Computed values

Formula  System  Functional  Remark  Result
Rh(EtCp)(chd) adsorbed on Rh(111) precovered with 1.3 (EtCp) per nm²  1.57 nm² cell, chd: 1,3-cyclohexadiene  r²SCAN+rVV10//rev-vdW-DF2  the same calculation in rev-vdW-DF2 missed its lab check on clean surfaces; the slab's lower magnetic state isn't used  adsorbate binding energy (negative = attractive) -1.55 eV; shift in adsorption energy vs. the clean surface (positive if weaker) 0.36 eV
amorphous Ga-Zn oxide (Ga:Zn = 1:1)  11 O atoms (those within 4 Å of the defect) at an O vacancy holding one H (charge +1; as H on metal; the missing O was bonded to 1 Ga and 2 Zn; nearest metals Zn at 1.7 Å, Zn at 2.0 Å, Ga at 2.9 Å, Ga at 3.0 Å and Ga at 3.4 Å)  r2SCAN  not checked against measurements; a learned potential made the glass; without the cell's charged background, about 0.2 eV higher per unit of positive charge  mean O 1s binding energy shift in the initial-state approximation, relative to the same atoms without the defect 0.01 eV